DFT results

Formula; Space group; System; Theory; Result
Pb2SnZnTe4; No. 123; at 2 GPa; r2SCAN; electronic DOS in a window of about ±0.2 eV centered on the Fermi energy 0.158 states/eV per atom
SmSF; R-3m; -; SOGGA; "electronic DOS in a window of about ±0.2 eV centered on the Fermi energy 2.474 states/eV per atom; DOS spin polarization near EF 100 %; maximum spin magnetic moment on a single atom 5.129 μ_B"